DFT results

With r2SCAN, we obtain for a Mo substitutional on Cr in tetragonal Hf-Cr-Al compound HfCrAl6 (space group P4/mmm) (1 in 4) a lattice parameter a of 3.879 Å, a c of 8.459 Å, an avg. dopant–NN distance (12 neighbors) of 2.780 Å and a volume change per atom of 0.302 %.